Simulation summary

- additional lithium atom in the amorphous Ti₃₅Al₁₅N₅₀ matrix, relaxed from the largest voids, site-averaged: r²SCAN (remark: this method missed its lab check; a learned potential made the glass; single hops understate the barrier to diffusion) E_m of the easiest single hop 1.10 eV, solution energy at the easiest hop's saddle against bulk Li 0.52 eV
- additional hafnium atom in the amorphous W₄N matrix, relaxed from the largest voids, site-averaged: PBEsol on r2SCAN geometries (remark: the same calculation in r2SCAN missed its lab check; a learned potential made the glass; the glass settled further at some sites; single hops understate the barrier to diffusion) E_m of the easiest single hop 3.20 eV, solution energy at the easiest hop's saddle against bulk Hf 2.90 eV
- additional gallium atom in the amorphous Ir₄₅Ta₅₅ matrix, relaxed from the largest voids, site-averaged: RPBE on r2SCAN geometries (remark: the same calculation in r2SCAN missed its lab check; a learned potential made the glass; single hops understate the barrier to diffusion) E_m of the easiest single hop 1.36 eV
- additional yttrium atom in the amorphous Zr₄₁Si₁₁N₄₈ matrix, relaxed from the largest voids, site-averaged: PBEsol on r2SCAN geometries (remark: the same calculation in r2SCAN missed its lab check; a learned potential made the glass; other atoms move most in some hops; single hops understate the barrier to diffusion) E_m of the easiest single hop 1.72 eV
- additional phosphorus atom in the amorphous Ru₄₆W₂₈N₂₆ matrix, relaxed from the largest voids, site-averaged: PBEsol on r2SCAN geometries (remark: the same calculation in r2SCAN missed its lab check; a learned potential made the glass; the glass settled further at some sites; single hops understate the barrier to diffusion) E_m of the easiest single hop 0.89 eV, solution energy at the easiest hop's saddle against bulk P 0.01 eV
- additional indium atom in the amorphous Ru₃₇Ta₃₇N₂₆ matrix, relaxed from the largest voids, site-averaged: RPBE on r2SCAN geometries (remark: the same calculation in r2SCAN missed its lab check; a learned potential made the glass; single hops understate the barrier to diffusion) E_m of the easiest single hop 1.66 eV, solution energy at the easiest hop's saddle against bulk In 3.56 eV
- additional bismuth atom in the amorphous W₃₉Si₂₃N₃₈ matrix, relaxed from the largest voids, site-averaged: PBEsol on r2SCAN geometries (remark: the same calculation in r2SCAN missed its lab check; a learned potential made the glass; the glass settled further at some sites; single hops understate the barrier to diffusion) E_m of the easiest single hop 1.74 eV
- additional antimony atom in the amorphous Ta₄N₅ matrix, relaxed from the largest voids, site-averaged: r²SCAN (remark: this method missed its lab check; a learned potential made the glass; single hops understate the barrier to diffusion) E_m of the easiest single hop 2.81 eV
- additional germanium atom in the amorphous W₂C matrix, relaxed from the largest voids, site-averaged: PBEsol on r2SCAN geometries (remark: the same calculation in r2SCAN missed its lab check; a learned potential made the glass; single hops understate the barrier to diffusion) E_m of the easiest single hop 2.37 eV
- an extra Sb atom in amorphous Ni55W45, relaxed from the largest voids, mean over sites: PBEsol on r2SCAN geometries (remark: the same calculation in r2SCAN missed its lab check; a learned potential made the glass; single hops understate the barrier to diffusion) E_m of the easiest single hop 1.89 eV
- an extra La atom in amorphous Ti35Al15N50, relaxed from the largest voids, mean over sites: PBEsol on r2SCAN geometries (remark: the same calculation in r2SCAN missed its lab check; a learned potential made the glass; single hops understate the barrier to diffusion) E_m of the easiest single hop 2.03 eV
- additional niobium atom in the amorphous WSi₂ matrix, relaxed from the largest voids, site-averaged: RPBE on r2SCAN geometries (remark: the same calculation in r2SCAN missed its lab check; a learned potential made the glass; some hops end in hardly any well; other atoms move most in some hops; single hops understate the barrier to diffusion) E_m of the easiest single hop 1.38 eV, solution energy at the easiest hop's saddle against bulk Nb 0.59 eV
- additional tin atom in the amorphous Ni₆₀Nb₄₀ matrix, relaxed from the largest voids, site-averaged: PBEsol on r2SCAN geometries (remark: the same calculation in r2SCAN missed its lab check; a learned potential made the glass; other atoms move most in some hops; single hops understate the barrier to diffusion) E_m of the easiest single hop 1.48 eV
- an extra Bi atom in amorphous Ti35Al15N50, relaxed from the largest voids, mean over sites: RPBE on r2SCAN geometries (remark: the same calculation in r2SCAN missed its lab check; a learned potential made the glass; a lower path may be missing; the glass settled further at some sites; other atoms move most in some hops; single hops understate the barrier to diffusion) E_m of the easiest single hop 2.62 eV, solution energy at the easiest hop's saddle against bulk Bi 4.53 eV
- additional boron atom in the amorphous Ni₆₀Nb₄₀ matrix, relaxed from the largest voids, site-averaged: r²SCAN (remark: this method missed its lab check; a learned potential made the glass; single hops understate the barrier to diffusion) E_m of the easiest single hop 1.03 eV
- additional antimony atom in the amorphous Ru₄₆W₂₈N₂₆ matrix, relaxed from the largest voids, site-averaged: r²SCAN (remark: this method missed its lab check; a learned potential made the glass; single hops understate the barrier to diffusion) E_m of the easiest single hop 1.56 eV
- additional gold atom in the amorphous Ti₃₈B₂₅N₃₇ matrix, relaxed from the largest voids, site-averaged: RPBE on r2SCAN geometries (remark: the same calculation in r2SCAN missed its lab check; a learned potential made the glass; single hops understate the barrier to diffusion) E_m of the easiest single hop 1.14 eV, solution energy at the easiest hop's saddle against bulk Au 3.16 eV
- an extra Zr atom in amorphous W4N, relaxed from the largest voids, mean over sites: PBEsol on r2SCAN geometries (remark: the same calculation in r2SCAN missed its lab check; a learned potential made the glass; other atoms move most in some hops; the glass settled further at some sites; single hops understate the barrier to diffusion) E_m of the easiest single hop 2.47 eV, solution energy at the easiest hop's saddle against bulk Zr 2.31 eV
- additional boron atom in the amorphous Ru₃₇Ta₃₇N₂₆ matrix, relaxed from the largest voids, site-averaged: r²SCAN (remark: this method missed its lab check; a learned potential made the glass; some hops end in hardly any well; single hops understate the barrier to diffusion) E_m of the easiest single hop 1.22 eV, solution energy at the easiest hop's saddle against bulk B 1.42 eV
- additional beryllium atom in the amorphous Ta₅₀N₃₂O₁₈ matrix, relaxed from the largest voids, site-averaged: PBEsol on r2SCAN geometries (remark: the same calculation in r2SCAN missed its lab check; a learned potential made the glass; single hops understate the barrier to diffusion) E_m of the easiest single hop 1.06 eV, solution energy at the easiest hop's saddle against bulk Be 0.18 eV
- an extra B atom in amorphous Pd80Si20, relaxed from the largest voids, mean over sites: r²SCAN (remark: this method missed its lab check; a learned potential made the glass; single hops understate the barrier to diffusion) E_m of the easiest single hop 0.56 eV
- additional boron atom in the amorphous Ti₄₂Si₈N₅₀ matrix, relaxed from the largest voids, site-averaged: r²SCAN (remark: this method missed its lab check; a learned potential made the glass; other atoms move most in some hops; some hops don't start from their lowest state; single hops understate the barrier to diffusion) E_m of the easiest single hop 1.33 eV, solution energy at the easiest hop's saddle against bulk B 1.57 eV
- an extra Ga atom in amorphous Ni60Nb40, relaxed from the largest voids, mean over sites: r²SCAN (remark: this method missed its lab check; a learned potential made the glass; single hops understate the barrier to diffusion) E_m of the easiest single hop 1.19 eV